Task: estimate the r2SCAN+rVV10 result for an O dangling bond (backed by three Hf) near the interface of amorphous HfO2 on monolayer WS2 (1.9 Å into the amorphous HfO2 from interface 1) (remark: one site in one model; shallow levels aren't counted).
Answer: stable charge across the gap of monolayer WS2 -1 e